First-principles data

[r2SCAN meta-GGA] tetragonal SrDy2Al2O7 in I4/mmm: splitting of the top two valence bands = 0.03 eV
[r2SCAN+U] orthorhombic NaYbMnO3 in Cmcm: in-plane electron effective mass = 38 m_0, DOS effective mass md* of the conduction band = 20 m_0, Nc at 300 K = 2.3e+21 cm^-3, separation between the lowest conduction band and the next one of the same spin = 0.00 eV, hole mass = 6.1 m_0, effective mass of holes within the layers = 5.8 m_0
[r2SCAN+rVV10] orthorhombic Y3GaTe2 in Immm: Re(ε) at 633 nm = 3.2, ε″(633 nm) = 9.9
[r2SCAN meta-GGA] rhombohedral Na3Y3NpS8 in R-3m: total magnetic moment per atom = 0.0 Bohr magnetons per atom
[r2SCAN meta-GGA] orthorhombic Na2Ba4Tc2O11 in Amm2: width of the fully spin-polarized energy window below the VBM = 1.68 eV, onset of opposite-spin states above the bottom of the conduction band = 0.36 eV
[r2SCAN+rVV10] Fr2KHoCl6 in Fm-3m: electron effective mass = 0.39 m_0
[r2SCAN shifted to the HSE06 gap] NaPuO4 in P21/c: direct absorption onset at α = 1 μm⁻¹ = 3.36 eV, calculated energy difference ΔE (absorption onset minus band gap) = 0.23 eV, direct absorption onset at α = 10 μm⁻¹ = 3.50 eV, optical absorption coefficient for vertical transitions at a wavelength of 589 nm = 0.00 per μm, photovoltaic efficiency limit of a 0.5 μm film from direct optical transitions = 1.9 %
[r2SCAN meta-GGA] tetragonal CaRh2SiP in I4mm: bulk modulus K = 136 GPa
[r2SCAN+U] rhombohedral CoSn(BO3)2 in R-3: bulk modulus K = 169 GPa
[r2SCAN meta-GGA] hexagonal Ag6AuIn in P-6m2: average interband ε₂ between 800 and 2500 nm = 48
[HSE06 hybrid DFT] Rb6Si10O23 in Amm2: calculated band gap = 6.1 eV
[r2SCAN meta-GGA] hexagonal Sc3Ni2Al4 in P-6: plasma frequency = 3.16 eV, RMS Fermi velocity = 4.55 ×10⁵ m/s, ρλ = 23.7 ×10⁻¹⁶ Ω m², ωp,min = 1.40 eV, largest principal plasma frequency = 5.09 eV, ρλ along the most favorable axis = 9.57 ×10⁻¹⁶ Ω m²
[r2SCAN meta-GGA] monoclinic CaPt3Ge2 in C2/m: volume = 18 A^3/atom
[r2SCAN meta-GGA] orthorhombic Ba3MgSi2 in Ibam: G = 15.8 GPa, Young's modulus = 39.5 GPa, Poisson's ratio = 0.25, D_calc = 3.92 g cm⁻³, incompressibility K = 25.9 GPa, elastic anisotropy index Aᵁ = 0.62
[r2SCAN meta-GGA] tetragonal calcium pernitride in I4/mmm: position of the reflectivity dip = 530 nm, reflectivity at the dip wavelength = 45 %
[HSE06 hybrid DFT] cubic K2Sn2S3 in I213: calculated band gap = 1.5 eV